Simulation summary

When Al at the symmetric [1-210] tilt grain boundary with (10-12) boundary plane in hcp Ru (one segregated atom for every 0.69 nm² of boundary) is calculated with DFT-r2SCAN (remark: not checked against measurements), the ΔE_seg,FS from substitutional bulk Ru, solute in as-cleaved position, negative if bound is -0.85 eV.